DFT results

According to r²SCAN+rVV10, one Xe atom on free-standing graphene with a ten-atom hole (two fused rings) whose 8 rim atoms each carry one H (at the transition state for passing through) has a maximum atomic displacement Δr_max within the membrane of 1.39 angstrom, a deformation energy E_def of the sheet of 0.45 eV and a total magnetic moment of 0.00 Bohr magnetons. At the r²SCAN+rVV10 level, one NH3 molecule on free-standing single-layer graphene with one N-substituted nanopore (six C atoms of one ring removed, 6 edge C → N) (dissociated and chemisorbed) (remark: one such state, which may not be the lowest) shows a maximum atomic displacement Δr_max within the membrane of 0.21 angstrom and a total magnetic moment of 0.00 Bohr magnetons. At the r²SCAN+rVV10 level, one H2 molecule on free-standing pristine monolayer h-BN (at the physisorption minimum) shows a maximum atomic displacement Δr_max within the membrane of 0.02 angstrom and a total magnetic moment of 0.00 Bohr magnetons. According to r²SCAN+rVV10, one HF molecule on free-standing monolayer 1H-WSe2 with two Se vacancies, one in each face and as close as they can be (at the physisorption minimum) (remark: the molecule can also react with the sheet) has a maximum atomic displacement Δr_max within the membrane of 0.01 angstrom and a total magnetic moment of 0.00 Bohr magnetons. According to r²SCAN+rVV10, one Ne atom on free-standing graphene with a divacancy whose 4 rim atoms are replaced by O (TS geometry for crossing the membrane) has a maximum atomic displacement Δr_max within the membrane of 0.61 angstrom, a deformation energy E_def of the sheet of 1.01 eV and a total magnetic moment of 0.00 Bohr magnetons. According to r²SCAN+rVV10, one Ne atom on free-standing monolayer 1H-MoS2 with O in place of one S of the upper face (in its physisorption well on the upper side) has a maximum atomic displacement Δr_max within the membrane of 0.01 angstrom and a total magnetic moment of 0.00 Bohr magnetons. At the r²SCAN+rVV10 level, one Kr atom on free-standing graphene with a ten-atom hole (two fused rings) whose 8 rim atoms each carry one H (TS geometry for crossing the membrane) shows a maximum atomic displacement Δr_max within the membrane of 1.21 angstrom, a deformation energy E_def of the sheet of 0.28 eV and a total magnetic moment of 0.00 Bohr magnetons.